Relaxed structures from a DFT study of the reaction CH3C(C)NCCHN* → CH3C(C)NC* + HCN* on Al/Co-terminated CoAl(110) precovered with 2.2 I per nm²

They can include metastable forms and reference structures, such as a clean host or a free molecule. Learned potentials proposed many of the starting structures, and made any amorphous part.

A slab (Al32Co32I2), relaxed in rev-vdW-DF2 with the first 32 atoms held:
66
Lattice="9.8332 0 0 -3.2777 9.2708 0 0 0 25" pbc="T T F"
Al 0 0 6
Co 2.458 0 6
Al 4.917 0 6
Co 7.375 0 6
Co -0.819 2.318 6
Al 1.639 2.318 6
Co 4.097 2.318 6
Al 6.555 2.318 6
Al -1.639 4.635 6
Co 0.819 4.635 6
Al 3.278 4.635 6
Co 5.736 4.635 6
Co -2.458 6.953 6
Al 0 6.953 6
Co 2.458 6.953 6
Al 4.917 6.953 6
Co 0.819 1.159 8.007
Al 3.278 1.159 8.007
Co 5.736 1.159 8.007
Al 8.194 1.159 8.007
Al 0 3.477 8.007
Co 2.458 3.477 8.007
Al 4.917 3.477 8.007
Co 7.375 3.477 8.007
Co -0.819 5.794 8.007
Al 1.639 5.794 8.007
Co 4.097 5.794 8.007
Al 6.555 5.794 8.007
Al -1.639 8.112 8.007
Co 0.819 8.112 8.007
Al 3.278 8.112 8.007
Co 5.736 8.112 8.007
Co 2.448 0.006 9.998
Al 4.917 0 10.007
Co -0.809 2.31 9.998
Al 1.639 2.318 10.026
Co 4.088 2.326 9.998
Al 6.556 2.317 9.992
Al -1.639 4.635 10.007
Co 0.83 4.629 9.998
Co 5.725 4.642 9.998
Co 2.468 6.945 9.998
Al 0 6.953 9.993
Al 4.917 6.953 10.026
Co 7.365 6.961 9.998
Co 4.108 9.264 9.998
Al 0 0 10.067
Al 3.278 4.635 10.067
Co 5.762 1.192 11.917
Co 7.352 3.441 11.916
Co -0.794 5.828 11.916
Co 0.797 8.076 11.917
Co 0.859 1.209 12.009
Co 2.424 3.423 12.01
Co 4.136 5.843 12.009
Co 5.702 8.058 12.009
Al 3.357 1.104 12.08
Al 8.209 1.148 12.123
Al -0.076 3.531 12.082
Al 4.905 3.483 12.124
Al 6.634 5.738 12.079
Al 1.653 5.785 12.123
Al -1.65 8.121 12.124
Al 3.202 8.165 12.082
I 1.628 2.324 14.254
I 4.921 6.947 14.252
